Computed values

hexagonal BeHfSi (P-6m2, hexagonal) by r²SCAN+rVV10 → mean atomic volume 13.9 Å³ per atom
orthorhombic CCo₂GeTb₂ (Immm, orthorhombic) by r²SCAN → mean atomic volume 16.8 Å³ per atom